First-principles data

## rhombohedral Cd₂LiIO₆ in R3̄
DFT-r2SCAN results
EFG Vzz (Li): -0.006 ×10²¹ V/m²
electric field gradient asymmetry η at the lithium nucleus: 0.00
magnitude of CQ(Li): 0.0061 MHz
frequency of the uppermost Li NQR line: 0.0031 MHz
EFG Vzz (Cd): 14.2 ×10²¹ V/m²
electric field gradient asymmetry η at the cadmium nucleus: 0.00